{"formula": "GeBi4Te7", "sg": "P-3m1", "case": "I_Te defect (site 2 of 4), 1 in 21", "xc": "SevenNet-0 (machine-learned potential)", "remark": "doubtful: it includes the strain energy of another functional's geometry", "ΔE_sub [eV]": -0.39}
{"formula": "zinc monosulfide", "sg": "I-4m2", "case": "neutral V_S defect, under -1.2% of biaxial strain in the (001) plane, 32-atom cell, S-rich", "xc": "PBE", "defect formation enthalpy ΔHf [eV]": 3.60}
{"formula": "HfTi3N4", "sg": "Pm-3m", "case": "neutral O interstitial, 32-atom cell, from the pure elements", "xc": "r2SCAN", "defect formation enthalpy ΔHf [eV]": 0.92}
{"formula": "CoB4", "sg": "Pnnm", "xc": "PBEsol", "N(E) within ~0.2 eV of EF [states/eV per atom]": 0.434}
{"formula": "ordered SnS1.5Se0.5", "sg": "P3m1", "xc": "PBE+D3(BJ)", "theoretical largest Eg near the Fermi energy [eV]": 0.631, "theoretical ε(lowest unoccupied) − ε(highest occupied) [eV]": 0.631}
{"formula": "MnP-type palladium monosilicide", "sg": "Pnma", "xc": "PBEsol", "N(E) within ~0.2 eV of EF [states/eV per atom]": 0.272}
{"formula": "LiInO", "sg": "P4/mmm", "case": "(110) surface, 4.1 Å film", "xc": "LDA", "mean nearest-neighbour distance [Å]": 2.089, "height difference between the highest and lowest nuclei in the film [Å]": 2.333, "min. internuclear distance [Å]": 2.031}
{"formula": "ordered Zr1.5Ti0.5N", "sg": "Amm2", "case": "(010) surface, 15.4 Å film", "xc": "PBE", "N(E) within ~0.2 eV of EF [states/eV per atom]": 0.779}